At the r2SCAN level, Sn₃SiSeO₇ (C2, No. 5) shows an avg. NN distance (O) of 1.868 Å and an avg. NN distance (Se) of 2.413 Å.